compound  space group  system  method  remark  result
ordered GeS0.5Se1.5  Cm, monoclinic  ε_biax = -3.6% in the (001) plane, all other strains zero  HSE06+D3(BJ)  -  calculated lowest direct bandgap 2.008 eV; ΔE vs. the undeformed cell 16.72 meV/atom; mean biaxial stress (tension positive) -3.002 GPa
Y2O2Se  P-3m1, trigonal  under uniaxial strain of -3% in the [11-20] direction, other dimensions fixed  ωB97X  -  calculated lowest direct bandgap 7.828 eV
BiAsSeTe2  R-3m, rhombohedral  keeping the BiSbSeTe2 lattice  LDA  doubtful: the gap is so narrow that the bands may be crossed or inverted  calculated lowest direct bandgap 0.154 eV
Li2GaBSe4  I-4, tetragonal  keeping the Li2GaBS4 lattice  HSE06  -  calculated lowest direct bandgap 2.849 eV